According to MACE-MPA-0 (machine-learned potential), YHf₂ (#166) (remark: without LO-TO splitting) has a highest zone-center phonon of 113 cm-1. At the GGA-PBEsol level, SnSi₂ (#141) (remark: without LO-TO splitting) shows a highest zone-center phonon of 433 cm-1. At the GGA-PBEsol level, tetrataenite (NiFe) (+3% uniaxial strain along [100], other dimensions held) (remark: without LO-TO splitting) shows a highest zone-center phonon of 287 cm-1. At the DFT-LDA level, NaCaP (#216) (remark: without LO-TO splitting) shows a highest zone-center phonon of 244 cm-1.